First-principles data

Crystal  Space group  Theory  Average QTAIM atomic volume of Sr [Å³]  Average QTAIM atomic volume of Rh [Å³]  Average QTAIM atomic volume of Si [Å³]
SrRhSi2  R-3m  r2SCAN  19.3  23.1  19.0